Calculations on monoclinic Ga2Rh3Sc2 in C2/m with r2SCAN yield an interband part of Im ε(ω) at a photon energy of 3 eV of 12 and an interband part of Im ε(ω) at a photon energy of 5 eV of 12. Calculations on hexagonal Ge3Nb2Ti3 in P6_3/mcm with r2SCAN yield an interband part of Im ε(ω) at a photon energy of 3 eV of 12 and an interband part of Im ε(ω) at a photon energy of 5 eV of 12. With r2SCAN, we obtain for La7Sn in Fm-3m an interband part of Im ε(ω) at a photon energy of 3 eV of 9.1 and an interband part of Im ε(ω) at a photon energy of 5 eV of 6.8. Calculations on hexagonal AlGdNi in P-62m with r2SCAN yield an interband part of Im ε(ω) at a photon energy of 0.5 eV of 73, an interband part of Im ε(ω) at a photon energy of 0.75 eV of 59, an interband part of Im ε(ω) at a photon energy of 1 eV of 31, an interband part of Im ε(ω) at a photon energy of 1.25 eV of 22, an interband part of Im ε(ω) at a photon energy of 1.5 eV of 22 and an interband part of Im ε(ω) at a photon energy of 2 eV of 21. Calculations on tetragonal Ca5Sn3 in I4/mcm with r2SCAN yield an interband part of Im ε(ω) at a photon energy of 3 eV of 9.3 and an interband part of Im ε(ω) at a photon energy of 5 eV of 5.7. With r2SCAN, we obtain for monoclinic Ag4Al5Zn2 in C2/m an interband part of Im ε(ω) at a photon energy of 3 eV of 16 and an interband part of Im ε(ω) at a photon energy of 5 eV of 2.7. With r2SCAN, we obtain for cubic AgBiCu4 in F-43m an interband part of Im ε(ω) at a photon energy of 3 eV of 14 and an interband part of Im ε(ω) at a photon energy of 5 eV of 5.7. With r2SCAN, we obtain for Sc3SiSe2 in Immm an interband part of Im ε(ω) at a photon energy of 0.5 eV of 4.1, an interband part of Im ε(ω) at a photon energy of 0.75 eV of 3.2, an interband part of Im ε(ω) at a photon energy of 1 eV of 4.3, an interband part of Im ε(ω) at a photon energy of 1.25 eV of 5.6, an interband part of Im ε(ω) at a photon energy of 1.5 eV of 7.4 and an interband part of Im ε(ω) at a photon energy of 2 eV of 11. Calculations on tetragonal NOTi4 in I4_1md with r2SCAN yield an interband part of Im ε(ω) at a photon energy of 0.5 eV of 40, an interband part of Im ε(ω) at a photon energy of 0.75 eV of 31, an interband part of Im ε(ω) at a photon energy of 1 eV of 22, an interband part of Im ε(ω) at a photon energy of 1.25 eV of 21, an interband part of Im ε(ω) at a photon energy of 1.5 eV of 21 and an interband part of Im ε(ω) at a photon energy of 2 eV of 20. Calculations on monoclinic BiRhY2 in P2_1/m with r2SCAN+rVV10 yield an interband part of Im ε(ω) at a photon energy of 3 eV of 13 and an interband part of Im ε(ω) at a photon energy of 5 eV of 9.4. Calculations on monoclinic Pd3Sc4Zn2 in C2/m with r2SCAN yield an interband part of Im ε(ω) at a photon energy of 0.5 eV of 81, an interband part of Im ε(ω) at a photon energy of 0.75 eV of 38, an interband part of Im ε(ω) at a photon energy of 1 eV of 26, an interband part of Im ε(ω) at a photon energy of 1.25 eV of 21, an interband part of Im ε(ω) at a photon energy of 1.5 eV of 15 and an interband part of Im ε(ω) at a photon energy of 2 eV of 12. Calculations on tetragonal HfLaRh2 in P4/mmm with r2SCAN yield an interband part of Im ε(ω) at a photon energy of 0.5 eV of 60, an interband part of Im ε(ω) at a photon energy of 0.75 eV of 36, an interband part of Im ε(ω) at a photon energy of 1 eV of 33, an interband part of Im ε(ω) at a photon energy of 1.25 eV of 31, an interband part of Im ε(ω) at a photon energy of 1.5 eV of 27 and an interband part of Im ε(ω) at a photon energy of 2 eV of 17. With r2SCAN, we obtain for Mg5Pt4In in P4/mmm an interband part of Im ε(ω) at a photon energy of 3 eV of 9.2 and an interband part of Im ε(ω) at a photon energy of 5 eV of 4.5. Calculations on orthorhombic Au3Ca2Zn in Pmm2 with r2SCAN yield an interband part of Im ε(ω) at a photon energy of 3 eV of 6.9 and an interband part of Im ε(ω) at a photon energy of 5 eV of 4.8. With r2SCAN, we obtain for trigonal CHf4NP2 in P-3m1 an interband part of Im ε(ω) at a photon energy of 3 eV of 13 and an interband part of Im ε(ω) at a photon energy of 5 eV of 8.0. With r2SCAN, we obtain for orthorhombic CaPdSr in Pnma an interband part of Im ε(ω) at a photon energy of 3 eV of 6.6 and an interband part of Im ε(ω) at a photon energy of 5 eV of 4.1. Calculations on tetragonal AlAu4Mg3 in P4/mmm with r2SCAN yield an interband part of Im ε(ω) at a photon energy of 3 eV of 3.5 and an interband part of Im ε(ω) at a photon energy of 5 eV of 3.0. With r2SCAN, we obtain for monoclinic MoNi2Pt2 in C2/m an interband part of Im ε(ω) at a photon energy of 3 eV of 22 and an interband part of Im ε(ω) at a photon energy of 5 eV of 6.9. Calculations on orthorhombic Al3Fe5 in Cmmm with r2SCAN yield an interband part of Im ε(ω) at a photon energy of 3 eV of 10 and an interband part of Im ε(ω) at a photon energy of 5 eV of 6.5. Calculations on Ba2PdZn4Si3 in P-4m2 with r2SCAN yield an interband part of Im ε(ω) at a photon energy of 3 eV of 17 and an interband part of Im ε(ω) at a photon energy of 5 eV of 7.1. Calculations on hexagonal AsNb3Se3 in P6_3/m with r2SCAN yield an interband part of Im ε(ω) at a photon energy of 0.5 eV of 27, an interband part of Im ε(ω) at a photon energy of 0.75 eV of 21, an interband part of Im ε(ω) at a photon energy of 1 eV of 17, an interband part of Im ε(ω) at a photon energy of 1.25 eV of 16, an interband part of Im ε(ω) at a photon energy of 1.5 eV of 14 and an interband part of Im ε(ω) at a photon energy of 2 eV of 11. Calculations on tetragonal AuNb2Ni2 in P4/mbm with r2SCAN yield an interband part of Im ε(ω) at a photon energy of 3 eV of 23 and an interband part of Im ε(ω) at a photon energy of 5 eV of 10. With r2SCAN+rVV10, we obtain for monoclinic PdRhSe4 in P2/m an interband part of Im ε(ω) at a photon energy of 0.5 eV of 27, an interband part of Im ε(ω) at a photon energy of 0.75 eV of 38, an interband part of Im ε(ω) at a photon energy of 1 eV of 44, an interband part of Im ε(ω) at a photon energy of 1.25 eV of 30, an interband part of Im ε(ω) at a photon energy of 1.5 eV of 24 and an interband part of Im ε(ω) at a photon energy of 2 eV of 25. Calculations on Zr6In5Ga in Immm with r2SCAN yield an interband part of Im ε(ω) at a photon energy of 3 eV of 16 and an interband part of Im ε(ω) at a photon energy of 5 eV of 13.